- orthorhombic La₂Ni₃P (Fmmm): r²SCAN hyperbolic spectral bandwidth Δ(ħω) 0.00 eV, average interband ε₂ between 800 and 2500 nm 41
- monoclinic Ca₂RhSn₂ (C2/m): r²SCAN hyperbolic spectral bandwidth Δ(ħω) 0.00 eV, average interband ε₂ between 800 and 2500 nm 21